First-principles data

[r2SCAN+rVV10] glassy Si4O5N2, reaction Si-N + HBr → Si-Br + H-N of one molecule with one Si-N bond, at one 1.75 Å bond picked for a low transition state, with the attacked Si bonded to 2 O and 2 N, and the leaving N to 3 Si at angles of 115° and 129° to the bond, with the molecule beside it, before it reacts (remark: a learned potential made the glass): Si(attacked)–N(leaving) distance = 1.75 Å, separation between the Si under attack and the incoming molecule's Br = 3.53 Å, r(Br_mol···H_transferred) = 1.44 Å, distance between the leaving N and the transferred H = 3.84 Å